- perovskite SrTiO₃:In,Ta (1 In_Ti + 1 Ta_Ti per 8 f.u.), most stable configuration found, fully relaxed, P1 symmetry, pseudocubic a ≤ b ≤ c: DFT-PBEsol (remark: the same calculation in r2SCAN+rVV10 missed its lab check; functionals give different space groups; the cell is polar, so this may be a frozen ferroelectric's response; omits the quantum motion that keeps real SrTiO3 non-polar) frequency of the a-polarised soft phonon 36 cm^-1, soft TO mode frequency for E ∥ b 36 cm^-1, soft-mode frequency along the c axis 139 cm^-1, fractional soft-mode contribution to ε_ion along a 0.21, relative contribution of the soft mode to the lattice dielectric constant along b 0.19, fraction of the c-axis ionic permittivity due to the soft mode 0.12
- bare Mo(110), reaction ZnEt2 → ZnEt* + Et* (ZnEt2 = diethylzinc) at a full inhibitor layer of (dimethylamino)trimethylsilane (bound by SiMe3(NMe2) → SiC5H14N* + ½ H2; 2.0 per nm²), less one molecule per cell,, 1.54 nm² cell, gas at 10 Pa: transition-state theory on rev-vdW-DF2//r2SCAN+rVV10 (remark: not checked against measurements; from a constrained structure, not a true saddle; with estimated vibrations) common logarithm of the net per-site reaction rate in s⁻¹ at 150 °C, competition from other reactions ignored 4.4, common logarithm of the net per-site reaction rate in s⁻¹ at 250 °C, competition from other reactions ignored 4.3, common logarithm of the net per-site reaction rate in s⁻¹ at 350 °C, competition from other reactions ignored 4.3
- bare W(110), surface W atom (bonded to 10 W, and to Cl and Hf of the adsorbate; level with the adsorbate-free surface's top heavy atom) beside reacted HfCp2Cl2 (split into C10H9ClHf (on W), H (on W) and Cl (on W)), coverage 0.88 per nm²: RPBE ΔSCF on r2SCAN+rVV10 geometries (remark: its lab check passed, but had no case like this; other products may be lower) W 4f7/2 core-level binding energy (CLBE, Fermi-level reference, aligned to one measured peak) 31.23 eV, tungsten 4f7/2 core-electron binding energy shift (ΔCEBE) from the same level in the substrate -0.16 eV
- CH₃OH* -> CH₃O* + H* on PtSi(011) with Si termination, in the b < a < c setting: harmonic transition-state theory on r2SCAN+rVV10//rev-vdW-DF2 (remark: the same calculation in rev-vdW-DF2 missed its lab check on barriers) base-10 logarithm of the forward reaction rate constant in s⁻¹ at 200 °C 10.6, base-10 logarithm of the forward reaction rate constant in s⁻¹ at 300 °C 11.0, base-10 logarithm of the forward reaction rate constant in s⁻¹ at 400 °C 11.2, log10 of the reverse rate constant in s⁻¹ at 300 °C, per site at unit coverages -4.3, log10 of the fraction of gas-phase collisions with the surface that lead to reaction at 300 °C 0.0
- gaseous Al(N(CH3)2)2Cl, 10 Pa in 100 Pa of N2: unimolecular rate theory on ωB97M(2)//PBE0-D3(BJ) (remark: the same calculation in ωB97M-V missed its lab check on main-group rates) log10(k_tot/s⁻¹) for one-step unimolecular decomposition at 100 °C -12.0, log10(k_tot/s⁻¹) for one-step unimolecular decomposition at 200 °C -6.6, log10(k_tot/s⁻¹) for one-step unimolecular decomposition at 300 °C -3.1, log10(k_tot/s⁻¹) for one-step unimolecular decomposition at 400 °C -0.6, temperature giving a total first-order rate constant of 0.01 s⁻¹ for one-step unimolecular decomposition 340 °C
- a-InGaZnO (In:Ga:Zn = 1:3:2), O atom (bonded to 1 In, 2 Ga and 1 Zn at 1.86 to 2.26 Å), pristine structure from quench run 3: r2SCAN with semicore states (remark: such values missed their lab check; a learned potential made the glass) oxygen-17 quadrupolar coupling C_Q -2.63 MHz
- reaction IrF(CO)₂(g) + e⁻ → Ir(CO)₂⁻(g) + F(g): PBE0-D3(BJ)//ωB97X-D3(BJ) (remark: not checked against measurements) 0 K thermochemical threshold energy 2.64 eV
- Ti(NH₂)I(ads) → Ti(NH₂)(ads) + I(ads) on TiN(100) with mixed N/Ti termination: optB88-vdW//rev-vdW-DF2 (remark: the same calculation in rev-vdW-DF2 missed its lab check; the top lies below the separated reactants or products) reaction barrier measured from the adsorbed reactant 1.28 eV
- reaction Ru(C2H5)Cp(CO)2(g) + 7 HCOOH(g) → Ru(s) + 16 CO(g) + 12 H2(g): ωB97M-V with measured sublimation enthalpies (remark: this method missed its lab check) enthalpy of reaction at 298 K 11.67 eV
- am-InGaZnO₄, O atom (of a hydroxyl; neighbours Ga at 1.93 Å (which has 3 O), In at 2.62 Å (6 O); H at 0.992 Å; 0.99 Å from the defect) at interstitial H (charge -1; as a hydroxyl; nearest metals Ga at 2.2 Å, Zn at 2.3 Å, Ga at 2.7 Å, Ga at 2.7 Å and In at 3.0 Å): DFT-r2SCAN (remark: not checked against measurements; a learned potential made the glass; metals trap two of the electrons, and in HSE06 such forms are almost never as stable as charge +1; without the cell's charged background, about 0.2 eV higher per unit of positive charge; with the core hole its sign may differ) initial-state O 1s core-level shift (CLS) from the mean O binding energy in the defect-free film 0.41 eV, initial-state oxygen 1s core-electron binding energy minus that of the same atom without the defect 0.49 eV
- elementary step cyclo[CCHCHCHCHCH]* → cyclo[CCCHCHCHCH]* + H* on the Ir(111) surface: RPBE//rev-vdW-DF2 reaction barrier measured from the adsorbed reactant 0.51 eV
- a-SiO₂ with a surface OH coverage of 4.1 per nm², (benzene)(1,3-cyclohexadiene)ruthenium adsorbed on a full inhibitor layer of acetic acid (bound by AcOH + OH* → C2H3O2* + H2O; 3.4 per nm²), less one molecule per cell,, supercell area of 1.45 nm²: optB88-vdW//r2SCAN+rVV10 (remark: not checked against measurements; one patch of a glass that a learned potential made; the slab has a lower form) energy of molecular adsorption, with negative values meaning bound -0.93 eV
- InP [F-43m], Be on In's site at the In core of the 30° Shockley partial, Burgers vector 1/6⟨112⟩, line along ⟨110⟩, glide plane (111), core structure: glide set, with its core atoms paired along the line, one defect per 16.7 Å of line: DFT-r2SCAN d_min(Be–X) in bulk, X = any neighboring atom, charge state -1 2.26 Å, net charge on the beryllium atom from Löwdin population analysis, for the bulk defect with total charge -1 1.37 e
- gas-phase electron-impact dissociative ionization BrNO + e⁻ → O⁺ + NBr + 2e⁻: r2SCAN-D4//ωB97X-D3(BJ) (remark: not checked against measurements) 0 K thermochemical threshold energy 19.25 eV
- interstitial H in non-crystalline Ga-Zn oxide of metal ratio Ga:Zn = 5:1, charge state q = +1, hydroxyl with r(O–Ga) = 2.00, 2.03, 2.08 Å and r(H···O) = 1.59 Å to the next O: DFT-r2SCAN (remark: a learned potential made the glass; this method's wavenumbers just missed their lab check) harmonic O-H stretching frequency 2975 cm^-1, length of the O–H bond 1.000 Å, QTAIM charge of H 0.64 e
- the reaction Al(N(CH3)2)I* → AlI* + N(CH3)2* on Al-terminated θ-CuAl2(001): harmonic transition-state theory on r2SCAN+rVV10//rev-vdW-DF2 (remark: the same calculation in rev-vdW-DF2 missed its lab check on barriers) base-10 logarithm of the forward reaction rate constant in s⁻¹ at 200 °C 1.8, base-10 logarithm of the forward reaction rate constant in s⁻¹ at 300 °C 3.9, base-10 logarithm of the forward reaction rate constant in s⁻¹ at 400 °C 5.4, log10 of the reverse rate constant in s⁻¹ at 300 °C, per site at unit coverages 7.7